Computed values

| compound | symmetry | method | remark | ω_max(Γ) [cm-1] |
|---|---|---|---|---|
| ordered HgZnSbBr0.5Cl0.5 | P3m1, No. 156 | PET-OMAD-S (machine-learned potential) | without LO-TO splitting | 217 |
| hexagonal delafossite copper scandium oxide | - | PBEsol | without LO-TO splitting | 740 |